First-principles data

HSE06 ΔSCF on r2SCAN+rVV10 geometries gives bare monoclinic HfO2(001) (remark: its lab check passed, but had no case like this; the surface is metastable, as it has a lower form) a binding energy E_b of the 1s level of interior oxygen approximately 5 Å deep (with respect to the vacuum level, aligned to one measured peak) of 536.04 eV.
PBEsol ΔSCF on r2SCAN+rVV10 geometries predicts that a surface O atom (bonded to 2 Si, and to Mo of the adsorbate; 0.8 Å below the adsorbate-free surface's top heavy atom; one of 2 alike) beside reacted Mo(NMe2)4 (split into C6H18MoN3 (on O) and C2H6N (on Si)) on dried amorphous SiO2, with strained, exposed Si and 1.4 free OH per nm² (coverage 0.69 per nm²) (remark: its lab check passed, but had no case like this; one small patch, and a learned potential made the glass; the surface is metastable, as it has a lower form; other products may be lower; less sure, as electrons probably drifted into a level that the hole pulls down) has an O 1s core-electron binding energy (CEBE) from the adsorbate-free substrate's vacuum level on a scale anchored to one measured line of 537.69 eV and an oxygen 1s core-electron binding energy shift (ΔCEBE) from the same level in the substrate of -0.48 eV.
r2SCAN ΔSCF on r2SCAN+rVV10 geometries predicts that an O atom (bonded to 2 H, and to Al of the surface; donating an H bond to O) of intact adsorbed H2O on amorphous Al2O3 with 7.2 OH per nm² (coverage 0.90 per nm²) (remark: one small patch, and a learned potential made the glass; the surface is metastable, as it has a lower form) has an O 1s core-electron binding energy (CEBE) from the adsorbate-free substrate's vacuum level on a scale anchored to one measured line of 538.23 eV, an oxygen 1s core-electron binding energy shift (ΔCEBE) from the same level in the substrate of 2.20 eV, an initial-state part of BE(O 1s) − BE(substrate O 1s) of 1.13 eV and a final-state (screening) contribution to the O 1s binding energy shift from the substrate line of 1.07 eV.
r2SCAN ΔSCF on r2SCAN+rVV10 geometries gives a surface O atom (bonded to Ga, and to Mo of the adsorbate; 0.3 Å above the adsorbate-free surface's top heavy atom) beside the adsorbed product of the step O-MoO2Cl* + H2O → O-MoO2(OH)* + HCl (earlier: MoO2Cl2 binds at O-H and loses Cl as HCl) on amorphous InGaZnO4 with 6.9 OH groups/nm² (adsorbed at an areal density of 0.86/nm²) (remark: its lab check passed, but had no case like this; one small patch, and a learned potential made the glass; the surface is metastable, as it has a lower form; the product may have lower forms) an O 1s core-electron binding energy (CEBE) from the adsorbate-free substrate's vacuum level on a scale anchored to one measured line of 536.50 eV, an oxygen 1s core-electron binding energy shift (ΔCEBE) from the same level in the substrate of 1.95 eV, an initial-state part of BE(O 1s) − BE(substrate O 1s) of 1.51 eV and a final-state (screening) contribution to the O 1s binding energy shift from the substrate line of 0.44 eV.